DFT results

When the gas-phase protolysis WH(CH3)5 + H2 → WH2(CH3)4 + CH4 is calculated with ωB97X-D3(BJ), the r_W–H (new bond in product 1) is 1.68 Å, the W-H Mayer BO (bond formed, product 1) is 0.92, the charge on W in the first product from Hirshfeld population analysis is 0.54 e, the length of the newly formed H–C bond in the second product is 1.10 Å and the Mayer bond order of the second product's new hydrogen–carbon bond is 1.00.
When an O atom (bonded to 3 Ga; 2.60 Å from the defect) at interstitial H (charge -1; as H on metal; nearest metals Zn at 1.7 Å, Ga at 1.7 Å, Ga at 3.2 Å, Ga at 3.3 Å and Ga at 3.4 Å) in amorphous Ga-Zn-O with Ga:Zn = 2:1 is calculated with r2SCAN (remark: such values missed their lab check; a learned potential made the glass; usually not the lowest form at this charge; includes a lasting rearrangement of the glass), the ¹⁷O quadrupolar coupling constant C_Q is 5.73 MHz and the electric field gradient asymmetry parameter is 0.21.
When the removal of one surface atom as SiH4(g) on (11-20) face of 4H-SiC, initially bare, after uptake of 14.9 H per square nanometre (1.07 nm² cell) is calculated with RPBE//r2SCAN+rVV10 (remark: not checked against measurements; an upper bound), the ΔE_removal at the most favorable site found, with any ligands drawn from the surface is 6.11 eV.
When the band of the C-C stretch of CH bonded to two C and Ru (the 3rd highest in wavenumber of 3 such; 3 modes per cell) at the reacting site after the step RuCp2 → C10H9Ru* + H* (RuCp2 dissociates at a C-H bond of a ring) on Ru(0001), with a quarter layer of O in hcp hollows (2×2) (1.0 nm² cell) is calculated with PBEsol (remark: the product may have lower forms), the d_avg of the bonds involved in the stretching mode is 1.443 Å.
When an O atom (bonded to 4 In at 2.11 to 2.32 Å) in amorphous form of In2O3 (defect-free, quenched sample 5) is calculated with LAK on r2SCAN geometries (remark: such values missed their lab check; a learned potential made the glass), the ¹⁷O quadrupolar coupling constant C_Q is 2.77 MHz.
When the Si vacancy on Si-terminated ThSi2-type LaSi2(101) (top atoms shifted to the lowest form found in the cut's own cell) is calculated with RPBE (remark: the same calculation in r2SCAN missed its lab check on pure metals' adatoms; a lower path may exist; this form of the face wouldn't be stable in equilibrium), the Em⊥, migration barrier perpendicular to the [010] direction is 1.58 eV.
When the metathesis reaction MoF5(g) + SiH3N(CH3)2(g) → Mo(N(CH3)2)F4(g) + SiH3F(g) is calculated with PW6B95-D3(BJ)//ωB97X-D3(BJ) (ωB97X-V for some structures) (remark: not checked against measurements), the activation enthalpy at 298 K relative to the separated reactants on the doublet surface is -65.5 kJ mol⁻¹.
We ran HSE06 on r2SCAN geometries on a Ga atom (bonded to 4 O; 3.18 Å from the defect) at interstitial H (charge -1; as H on metal; nearest metals Ga at 1.7 Å, Ga at 1.8 Å, Ga at 2.6 Å, Ga at 2.9 Å and Ga at 3.2 Å) in amorphous form of Ga2O3 (remark: such values missed their lab check; a learned potential made the glass; usually not the lowest form at this charge) and found that its ⁷¹Ga quadrupolar coupling constant C_Q is -24.9 MHz.